Calculated properties

Within r2SCAN meta-GGA, a Cl1 Gd1 Mo1 O4(110) slab (C2/m) (terminated by Cl over O, from the bulk band edges) is found to have an E_vac − E_CBM of 5.52 eV.